First-principles data

W4C3Si [P63/mmc] by r2SCAN → D(E) averaged from about 0.4 eV below to about 0.4 eV above E_F 0.551 states/eV per atom
niobium subcarbide [P-3m1], titanium dopant on a niobium site, 1/18 substitution by r2SCAN → D(E) averaged from about 0.4 eV below to about 0.4 eV above E_F 0.450 states/eV per atom
Ta2Ru5Co [P4/mmm] by WC → D(E) averaged from about 0.4 eV below to about 0.4 eV above E_F 1.135 states/eV per atom
Hf6PdIn2 [P-62m] by PBEsol → D(E) averaged from about 0.4 eV below to about 0.4 eV above E_F 0.958 states/eV per atom
W3Ti5Si8 [Pmm2], neutral vacancy on the titanium sublattice (site 3 of 3), supercell size: 32 atoms by BEEF-vdW → D(E) averaged from about 0.4 eV below to about 0.4 eV above E_F 0.580 states/eV per atom
Ti3Se4 [P63/m] by MS1 → D(E) averaged from about 0.4 eV below to about 0.4 eV above E_F 0.566 states/eV per atom
Ge3Si3C4 [C2] by r2SCAN → D(E) averaged from about 0.4 eV below to about 0.4 eV above E_F 0.121 states/eV per atom
Hf4Zr3C7 [R-3m] by TM → D(E) averaged from about 0.4 eV below to about 0.4 eV above E_F 0.152 states/eV per atom
PdAu3Al [C2/m] by HSE06 → D(E) averaged from about 0.4 eV below to about 0.4 eV above E_F 0.253 states/eV per atom
In3N2P [Cmc21], lead dopant on an indium site (site 3 of 3), 1/12 substitution by LDA → D(E) averaged from about 0.4 eV below to about 0.4 eV above E_F 0.119 states/eV per atom
titanium monosilicide [C2/c] by HSE06 → D(E) averaged from about 0.4 eV below to about 0.4 eV above E_F 0.317 states/eV per atom, G_VRH 102.3 GPa, Young's modulus (Voigt–Reuss–Hill average) 253.5 GPa, VRH Poisson's ratio 0.239, longitudinal wave velocity of the polycrystalline aggregate 8.303 km s⁻¹, transverse wave speed c_T in a polycrystalline solid 4.861 km s⁻¹ [expt.: TiSi (Pnma): Young's modulus 214.84 GPa]
Lu4Sc2Zn5Si [Cm] by MS-PBEl → D(E) averaged from about 0.4 eV below to about 0.4 eV above E_F 0.631 states/eV per atom